DFT results

At the r2SCAN+rVV10 shifted to the HSE06 gap level, NaH₂I in Pmmn shows an a-axis refractive index at 589 nm of 1.69, a b-axis refractive index at 589 nm of 1.72 and a RI at 589 nm (along c) of 1.65.

At the r2SCAN shifted to the HSE06 gap level, Cd₂OS in Pnma shows an a-axis refractive index at 589 nm of 2.56, a b-axis refractive index at 589 nm of 2.50 and a RI at 589 nm (along c) of 2.72.

At the r2SCAN+rVV10 shifted to the HSE06 gap level, Cs₇Co₄Se₈ in C2/c shows a b-axis refractive index at 589 nm of 1.61, a refractive index (589 nm, 8° from c) of 1.78 and a refractive index at 589 nm nearly parallel to a* of 1.92.

According to r2SCAN+rVV10 shifted to the HSE06 gap, Tl₃TmBi₂Te₆ in C2/m has a refractive index (589 nm, 51° from c) of 6.06, a b-axis refractive index at 589 nm of 6.31 and a n(589 nm) at 33° from the a axis of 6.74.

According to r2SCAN shifted to the HSE06 gap, Ca2BiTaO6 in R-3 has a real part of the refractive index at 589 nm with the electric field perpendicular to c of 2.27 and a RI at 589 nm (along c) of 2.24.

At the r2SCAN+rVV10 shifted to the HSE06 gap level, CsMnBi in P4/nmm shows a real part of the refractive index at 589 nm with the electric field perpendicular to c of 4.01 and a RI at 589 nm (along c) of 3.76.

At the r2SCAN+rVV10 shifted to the HSE06 gap level, SrLaCuSe₃ in P2₁/m shows a n(589 nm) at 37° from the a axis of 2.63, a refractive index (589 nm, 48° from c) of 2.77 and a b-axis refractive index at 589 nm of 2.79.

At the r2SCAN+rVV10 shifted to the HSE06 gap level, RbLiGeBr₄ in P2₁/m shows a refractive index (589 nm, nearly ⊥ ab plane) of 1.94, a b-axis refractive index at 589 nm of 1.97 and a n(589 nm) at 7° from the a axis of 2.07.